Simulation summary

| Formula | System | Method | Clamped-ion e33 [C/m2] | ion-relaxation contribution to e33 [C/m2] | Elastic stiffness coefficient C33, clamped-ion contribution [GPa] |
|---|---|---|---|---|---|
| Gd-doped wurtzite Al0.75Sc0.25N with Gd on 12.5% of cation sites | stress-free, one quasi-random Al30Sc12Gd6N48 cell, single domain | r²SCAN+rVV10 | -0.53 | 2.99 | 353 |
| wz-AlN:Ca,Ti with 8.33% Ca and 8.33% Ti as percentages of all cation sites | stress-free, one quasi-random Al40Ca4Ti4N48 cell, single domain | r²SCAN+rVV10 | -0.50 | 2.17 | 421 |
| Lu-doped wurtzite Ga0.75Sc0.25N with Lu on 4.17% of cation sites | stress-free, one quasi-random Ga34Sc12Lu2N48 cell, single domain | r²SCAN+rVV10 | -0.86 | 2.53 | 369 |
| wz-AlN:Ga,Lu with 12.5% Ga and 12.5% Lu as percentages of all cation sites | stress-free, one quasi-random Al36Ga6Lu6N48 cell, single domain | r²SCAN+rVV10 | -0.54 | 2.14 | 427 |
| wz-GaN:Mg,Zr with 16.7% Mg and 16.7% Zr as percentages of all cation sites | (0001) film at -2% biaxial strain, one quasi-random Ga32Mg8Zr8N48 cell, single domain | r²SCAN+rVV10 | -0.90 | 2.16 | 409 |
| wurtzite Al0.75Sc0.25N with B on 8.33% of the cation sites | (0001) film at -3% biaxial strain, one quasi-random Al32Sc12B4N48 cell, single domain | r²SCAN+rVV10 | -0.70 | 2.18 | 462 |
| polar Pca2₁ phase of Hf0.5Zr0.5O2 with 6.25 cat.% Nb and N on 3.12% of anion sites | stress-free, one quasi-random Hf15Zr15Nb2O62N2 cell, single domain, axis 1 the long one and 3 along the polarization as counted from fluorite | r²SCAN+rVV10 | 0.64 | -2.17 | 444 |
| polar Pca2₁ phase of HfO2 with 3.12 cat.% Sr and compensating vacancies on 1.56% of O sites | (111) film at +1% biaxial strain, one quasi-random Hf31SrO63 cell, single domain, axis 1 the long one and 3 along the polarization as counted from fluorite | r²SCAN+rVV10 | 0.57 | -1.89 | 432 |
| Gd-doped wurtzite AlN with Gd on 33.3% of cation sites | (0001) film at +2% biaxial strain, one quasi-random Al32Gd16N48 cell, single domain | r²SCAN+rVV10 | -0.48 | 2.62 | 342 |
| polar Pca2₁ phase of HfO2 with 3.12 cat.% Ca and compensating vacancies on 1.56% of O sites | (111) film at +1% biaxial strain, one quasi-random Hf31CaO63 cell, single domain, axis 1 the long one and 3 along the polarization as counted from fluorite | r²SCAN+rVV10 | 0.58 | -1.80 | 435 |
| polar o-Hf0.5Zr0.5O2 co-doped on the cation sublattice with Ga (3.12%) and Ta (3.12%) | stress-free, one quasi-random Hf15Zr15GaTaO64 cell, single domain, axis 1 the long one and 3 along the polarization as counted from fluorite | r²SCAN+rVV10 | 0.63 | -2.25 | 442 |
| wurtzite Al0.83Sc0.17N with Y on 2.08% of the cation sites | stress-free, one quasi-random Al39Sc8YN48 cell, single domain | r²SCAN+rVV10 | -0.50 | 2.45 | 406 |
| polar Pca2₁ phase of Hf0.5Zr0.5O2 with 12.5 cat.% Sc and compensating vacancies on 3.12% of O sites | (001) film at +2% biaxial strain, one quasi-random Hf14Zr14Sc4O62 cell, single domain, axis 1 the long one and 3 along the polarization as counted from fluorite | r²SCAN+rVV10 | 0.47 | -1.94 | 417 |
| wurtzite ZnO with Be on 33.3% of the cation sites | stress-free, one quasi-random Zn32Be16O48 cell, single domain | r²SCAN+rVV10 | -0.63 | 1.67 | 367 |
| polar o-phase of HfO2 (space group Pca2_1) doped with Mo at 6.25% of cation sites and charge-balanced by vacancies on 3.12% of cation sites | stress-free, one quasi-random Hf29Mo2O64 cell, single domain, axis 1 the long one and 3 along the polarization as counted from fluorite | r²SCAN+rVV10 | 0.58 | -2.23 | 444 |
| wurtzite ZnO with Ca on 8.33% of the cation sites | (0001) film at 0% biaxial strain, one quasi-random Zn44Ca4O48 cell, single domain | r²SCAN+rVV10 | -0.64 | 2.15 | 290 |